DFT results

transition-state theory with Eckart tunneling on PBE0-D3(BJ)//ωB97X-D3(BJ) gives the gas-phase proton-transfer reaction Zr(CH<sub>3</sub>O)Cl<sub>3</sub> + CH<sub>3</sub>OH → Zr(CH<sub>3</sub>O)<sub>2</sub>Cl<sub>2</sub> + HCl (remark: the same calculation in ωB97M-V missed its lab check on rates) a log10(k<sub>∞</sub>/cm³ molecule⁻¹ s⁻¹) at 100 °C of -15.1, a log10(k<sub>∞</sub>/cm³ molecule⁻¹ s⁻¹) at 200 °C of -14.9, a log10(k<sub>∞</sub>/cm³ molecule⁻¹ s⁻¹) at 300 °C of -14.7 and a log10(k<sub>∞</sub>/cm³ molecule⁻¹ s⁻¹) at 400 °C of -14.5. transition-state theory with Eckart tunneling on ωB97M-V//ωB97X-D3(BJ) gives the gas-phase proton-transfer reaction Pt(CH<sub>2</sub>CHCH<sub>2</sub>)<sub>2</sub> + HI → Pt(CH<sub>2</sub>CHCH<sub>2</sub>)I + CH<sub>3</sub>CHCH<sub>2</sub> (remark: this method missed its lab check on rates) a log10(k<sub>∞</sub>/cm³ molecule⁻¹ s⁻¹) at 100 °C of -18.0, a log10(k<sub>∞</sub>/cm³ molecule⁻¹ s⁻¹) at 200 °C of -17.0, a log10(k<sub>∞</sub>/cm³ molecule⁻¹ s⁻¹) at 300 °C of -16.3 and a log10(k<sub>∞</sub>/cm³ molecule⁻¹ s⁻¹) at 400 °C of -15.8. transition-state theory with Eckart tunneling on PBE0-D3(BJ)//ωB97X-D3(BJ) gives the exchange reaction HfF<sub>4</sub>(g) + SiCl(CH<sub>3</sub>)<sub>3</sub>(g) → HfClF<sub>3</sub>(g) + SiF(CH<sub>3</sub>)<sub>3</sub>(g) (remark: not checked against measurements) a log10(k<sub>∞</sub>/cm³ molecule⁻¹ s⁻¹) at 100 °C of -19.7, a log10(k<sub>∞</sub>/cm³ molecule⁻¹ s⁻¹) at 200 °C of -18.6, a log10(k<sub>∞</sub>/cm³ molecule⁻¹ s⁻¹) at 300 °C of -17.8 and a log10(k<sub>∞</sub>/cm³ molecule⁻¹ s⁻¹) at 400 °C of -17.3. transition-state theory with Eckart tunneling on r2SCAN-D4//ωB97X-D3(BJ) gives the gas-phase abstraction Cu(iPr-amd) + NH2 → Cu(CH3CH(CH3)NC(CH2)NCH(CH3)CH3) + NH3 (iPr-amd: N,N'-diisopropylacetamidinate) (remark: not checked against measurements; overstated, as the saddle lies below the reactants; the pair may be trapped as a complex) a log10(k<sub>∞</sub>/cm³ molecule⁻¹ s⁻¹) at 100 °C of -9.3, a log10(k<sub>∞</sub>/cm³ molecule⁻¹ s⁻¹) at 200 °C of -9.6, a log10(k<sub>∞</sub>/cm³ molecule⁻¹ s⁻¹) at 300 °C of -10.3 and a log10(k<sub>∞</sub>/cm³ molecule⁻¹ s⁻¹) at 400 °C of -10.9. transition-state theory with Eckart tunneling on PBE0-D3(BJ)//ωB97X-D3(BJ) predicts that the gas-phase protolysis SiH3N(CH3)2 + CH3SH → SiH3SCH3 + HN(CH3)2 (remark: the same calculation in ωB97M-V missed its lab check on rates; part of the path wasn't followed, so the barrier may be higher) has a log10(k<sub>∞</sub>/cm³ molecule⁻¹ s⁻¹) at 100 °C of -21.8, a log10(k<sub>∞</sub>/cm³ molecule⁻¹ s⁻¹) at 200 °C of -20.3, a log10(k<sub>∞</sub>/cm³ molecule⁻¹ s⁻¹) at 300 °C of -19.3 and a log10(k<sub>∞</sub>/cm³ molecule⁻¹ s⁻¹) at 400 °C of -18.6. transition-state theory with Eckart tunneling on r2SCAN-D4//ωB97X-D3(BJ) gives the gas-phase proton-transfer reaction Ta(NH<sub>2</sub>)<sub>2</sub>Br<sub>3</sub> + NH<sub>3</sub> → Ta(NH<sub>2</sub>)<sub>3</sub>Br<sub>2</sub> + HBr (remark: the same calculation in ωB97M-V missed its lab check on rates) a log10(k<sub>∞</sub>/cm³ molecule⁻¹ s⁻¹) at 100 °C of -17.3, a log10(k<sub>∞</sub>/cm³ molecule⁻¹ s⁻¹) at 200 °C of -16.1, a log10(k<sub>∞</sub>/cm³ molecule⁻¹ s⁻¹) at 300 °C of -15.5 and a log10(k<sub>∞</sub>/cm³ molecule⁻¹ s⁻¹) at 400 °C of -15.2. transition-state theory with Eckart tunneling on PBE0-D3(BJ)//ωB97X-D3(BJ) gives the gas-phase ligand exchange Ir(acac)(cod) + TiCl4 → Ir(cod)Cl + Ti(acac)Cl3 (acac: acetylacetonate, cod: 1,5-cyclooctadiene) (remark: not checked against measurements; overstated, as the saddle lies below the reactants) a log10(k<sub>∞</sub>/cm³ molecule⁻¹ s⁻¹) at 100 °C of -16.1, a log10(k<sub>∞</sub>/cm³ molecule⁻¹ s⁻¹) at 200 °C of -16.1, a log10(k<sub>∞</sub>/cm³ molecule⁻¹ s⁻¹) at 300 °C of -16.1 and a log10(k<sub>∞</sub>/cm³ molecule⁻¹ s⁻¹) at 400 °C of -16.0. transition-state theory with Eckart tunneling on ωB97M-V//ωB97X-D3(BJ) predicts that the gas-phase ligand exchange Pt(CH2CHCH2)2 + Ga(CH3)3 → Pt(CH2CHCH2)(CH3) + Ga(CH2CHCH2)(CH3)2 (remark: not checked against measurements; a lower saddle may exist) has a log10(k<sub>∞</sub>/cm³ molecule⁻¹ s⁻¹) at 100 °C of -25.0, a log10(k<sub>∞</sub>/cm³ molecule⁻¹ s⁻¹) at 200 °C of -21.4, a log10(k<sub>∞</sub>/cm³ molecule⁻¹ s⁻¹) at 300 °C of -19.9 and a log10(k<sub>∞</sub>/cm³ molecule⁻¹ s⁻¹) at 400 °C of -19.1. transition-state theory with Eckart tunneling on PBE0-D3(BJ)//ωB97X-D3(BJ) predicts that the gas-phase ligand exchange AlHCl2 + SiH4 → AlH2Cl + SiH3Cl (remark: not checked against measurements) has a log10(k<sub>∞</sub>/cm³ molecule⁻¹ s⁻¹) at 100 °C of -22.5, a log10(k<sub>∞</sub>/cm³ molecule⁻¹ s⁻¹) at 200 °C of -20.5, a log10(k<sub>∞</sub>/cm³ molecule⁻¹ s⁻¹) at 300 °C of -19.2 and a log10(k<sub>∞</sub>/cm³ molecule⁻¹ s⁻¹) at 400 °C of -18.2. transition-state theory with Eckart tunneling on PW6B95-D3(BJ)//ωB97X-D3(BJ) predicts that the gas-phase proton-transfer reaction WCl<sub>3</sub>F<sub>2</sub> + HF → WCl<sub>2</sub>F<sub>3</sub> + HCl (remark: the same calculation in ωB97M-V missed its lab check on rates; overstated, as the saddle lies below the reactants; strong spin-orbit coupling is left out) has a log10(k<sub>∞</sub>/cm³ molecule⁻¹ s⁻¹) at 100 °C of -11.4, a log10(k<sub>∞</sub>/cm³ molecule⁻¹ s⁻¹) at 200 °C of -11.8, a log10(k<sub>∞</sub>/cm³ molecule⁻¹ s⁻¹) at 300 °C of -12.0 and a log10(k<sub>∞</sub>/cm³ molecule⁻¹ s⁻¹) at 400 °C of -12.2. transition-state theory with Eckart tunneling on ωB97M-V//ωB97X-D3(BJ) gives the gas-phase protolysis Pt(CH3)2(cod) + CH3CH(CH3)OH → Pt(CH3CH(CH3)O)(CH3)(cod) + CH4 (cod: 1,5-cyclooctadiene) (remark: this method missed its lab check on rates) a log10(k<sub>∞</sub>/cm³ molecule⁻¹ s⁻¹) at 100 °C of -32.9, a log10(k<sub>∞</sub>/cm³ molecule⁻¹ s⁻¹) at 200 °C of -29.5, a log10(k<sub>∞</sub>/cm³ molecule⁻¹ s⁻¹) at 300 °C of -27.3 and a log10(k<sub>∞</sub>/cm³ molecule⁻¹ s⁻¹) at 400 °C of -25.6. transition-state theory with Eckart tunneling on PW6B95-D3(BJ)//ωB97X-D3(BJ) predicts that the ligand swap between (cod)Pt(CH<sub>3</sub>)<sub>2</sub> and SiH<sub>2</sub>I<sub>2</sub> in the gas phase, forming (cod)Pt(CH<sub>3</sub>)I + SiH<sub>2</sub>ICH<sub>3</sub> (cod: 1,5-cyclooctadiene) (remark: not checked against measurements; part of the path wasn't followed, so the barrier may be higher) has a log10(k<sub>∞</sub>/cm³ molecule⁻¹ s⁻¹) at 100 °C of -26.8, a log10(k<sub>∞</sub>/cm³ molecule⁻¹ s⁻¹) at 200 °C of -24.7, a log10(k<sub>∞</sub>/cm³ molecule⁻¹ s⁻¹) at 300 °C of -23.3 and a log10(k<sub>∞</sub>/cm³ molecule⁻¹ s⁻¹) at 400 °C of -22.4.